{"formula": "LiAcTe2", "sg": "P3m1", "xc": "hybrid DFT (HSE06)", "calculated energy gap [eV]": 2.62}